Calculated properties

Q: What does GGA-PBEsol give for α-GeTe (+1.2% axial strain in the [0001] direction)?
A: The strain energy is 0.504 meV per atom and the longitudinal stress in uniaxial tension (+) or compression (−) is 0.554 GPa.

Q: What does PET-OMAD-S+D3(BJ) (machine-learned potential) give for MgI₂O₆ (P3) (-0.8% biaxial strain parallel to (0001)) (remark: doubtful: it relaxed to a cell whose proportions differ from the given one's by over 8%)?
A: The strain energy is 0.613 meV per atom and the mean biaxial stress (tension positive) is -0.959 GPa.

Task: estimate the PET-MAD-S 1.6 (machine-learned potential) result for CuGaW2O8 (C2/c) (+1% biaxial strain in the (100) plane).
Answer: strain energy 1.685 meV per atom and mean biaxial stress (tension positive) 2.463 GPa

Q: What does Stillinger-Weber (force field) give for HgZn3S4 (P-4m2) (+2.4% biaxial strain in the (001) plane, other dimensions held)?
A: The strain energy is 12.45 meV per atom and the mean biaxial stress (tension positive) is 3.839 GPa.

Q: What does r²SCAN give for zinc-blende GaSb (F-43m) (-1.6% uniaxial strain along [001])?
A: The strain energy is 1.360 meV per atom and the longitudinal stress in uniaxial tension (+) or compression (−) is -0.953 GPa.

Task: estimate the SevenNet-l3i5 (machine-learned potential) result for InGaN2 (Cm) (-0.5% uniaxial strain along [010]).
Answer: strain energy 0.193 meV per atom and longitudinal stress in uniaxial tension (+) or compression (−) -0.894 GPa

Q: What does SevenNet-0 (machine-learned potential) give for Sn₂GeSi₄ (R3m) (-0.5% biaxial strain parallel to (0001))?
A: The strain energy is 0.306 meV per atom and the mean biaxial stress (tension positive) is -0.401 GPa.

Q: What does PET-OMat-S (machine-learned potential) give for Li₂SrNb₂O₇ (Cmcm) (-1.5% biaxial strain parallel to (001))?
A: The strain energy is 3.377 meV per atom and the mean biaxial stress (tension positive) is -3.056 GPa.

Q: What does PET-OMat-S (machine-learned potential) give for ordered W₀.₅Mo₀.₅O₃ (P4/n) (-0.75% axial strain in the [100] direction)?
A: The strain energy is 0.347 meV per atom and the longitudinal stress in uniaxial tension (+) or compression (−) is -1.048 GPa.

Task: estimate the r²SCAN result for a sheet of ZrSnSe₄ (ε_biax = +6% in plane).
Answer: strain energy 64.75 meV per atom and mean in-plane 2D stress (positive = tensile) 3.545 N/m

Task: estimate the r²SCAN result for AgAuF₄ (I4/mcm) (+1% biaxial strain parallel to (001)).
Answer: strain energy 0.205 meV per atom and mean biaxial stress (tension positive) 0.535 GPa

Q: What does EAM (force field) give for ordered W₀.₅Mo₀.₅Co₃ (P-6m2) (-1% biaxial strain parallel to (0001))?
A: The strain energy is 2.837 meV per atom and the mean biaxial stress (tension positive) is -3.848 GPa.

Q: What does PET-MAD-S 1.6+D3(BJ) (machine-learned potential) give for a sheet of CaSn3O4 (+1% biaxial strain in its plane)?
A: The strain energy is 1.447 meV per atom and the mean in-plane 2D stress (positive = tensile) is 0.615 N/m.

Task: estimate the PET-OMat-S+D3(BJ) (machine-learned potential) result for In₂Ga₂P₃As (R3m) (+1.5% biaxial strain parallel to (0001)).
Answer: strain energy 4.284 meV per atom and mean biaxial stress (tension positive) 1.949 GPa

Q: What does GGA-PBE give for In3GaP4 (P-43m) (+2.4% biaxial strain in the (111) plane, other dimensions held)?
A: The strain energy is 12.94 meV per atom and the mean biaxial stress (tension positive) is 3.320 GPa.

Q: What does SevenNet-0 (machine-learned potential) give for PtNi₃Al₄ (Pm) (+3% axial strain in the [010] direction)?
A: The strain energy is 4.415 meV per atom and the longitudinal stress in uniaxial tension (+) or compression (−) is 3.784 GPa.

Task: estimate the GGA-PBE result for Ba₂TiSnO₆ (P4/mmm) (-0.8% biaxial strain parallel to (100)).
Answer: strain energy 1.661 meV per atom and mean biaxial stress (tension positive) -2.455 GPa

Q: What does r²SCAN give for Hf₂SnSiO₈ (I-4m2) (-1% biaxial strain parallel to (001))?
A: The strain energy is 3.140 meV per atom and the mean biaxial stress (tension positive) is -3.972 GPa.

Q: What does MACE-MPA-0 (machine-learned potential) give for ordered Zr₀.₂₅Ti₀.₇₅O₂ (C222) (+1% axial strain in the [001] direction)?
A: The strain energy is 0.665 meV per atom and the longitudinal stress in uniaxial tension (+) or compression (−) is 1.692 GPa.

Q: What does PBE+D3(BJ) give for ordered AlSe₀.₇₅S₀.₂₅ (P3m1) (-1.5% biaxial strain parallel to (0001))?
A: The strain energy is 4.429 meV per atom and the mean biaxial stress (tension positive) is -1.881 GPa.

Task: estimate the GGA-PBEsol result for BaCaTi₂O₆ (Imm2) (-1% biaxial strain parallel to (100)).
Answer: strain energy 1.131 meV per atom and mean biaxial stress (tension positive) -1.087 GPa

Task: estimate the EAM (force field) result for Mg₂Pb (Fm-3m) (-1.5% biaxial strain parallel to (001)).
Answer: strain energy -0.579 meV per atom and mean biaxial stress (tension positive) 0.226 GPa

Task: estimate the EAM (force field) result for PdAuAg2 (Pmm2) (-1% biaxial strain in the (001) plane).
Answer: strain energy 1.881 meV per atom and mean biaxial stress (tension positive) -1.890 GPa

Q: What does PET-MAD-S 1.6+D3(BJ) (machine-learned potential) give for TiSnS4 (P-3m1) (+1.6% biaxial strain in the (0001) plane)?
A: The strain energy is 5.665 meV per atom and the mean biaxial stress (tension positive) is 2.598 GPa.